Calculated properties

| crystal | symmetry | system | functional | remark | result |
|---|---|---|---|---|---|
| In2PSb | P3m1 | (11-20)-oriented surface, 8.7 Å film | PW91 | doubtful: it includes the strain energy of another functional's geometry | surface energy per unit area 0.3 J/m² |
| BiSb3SeTe5 | Cm | - | r2SCAN+rVV10 | doubtful: it includes the strain energy of another functional's geometry | heat of formation -0.2 eV per atom |
| IrCoCuAl3 | P4mm | - | WC | - | D(E) averaged from about 0.4 eV below to about 0.4 eV above E_F 0.302 states/eV per atom; near-E_F spin polarization 1.52 %; largest on-site spin moment 0.370 μ_B |
| MnNbP2 | P-3m1 | (10-10) surface, 8.6 Å film | GGA-PBE | - | average nearest-neighbor distance 2.387 Å; slab thickness between the outermost nuclei 7.924 Å; shortest nearest-neighbor distance 2.336 Å |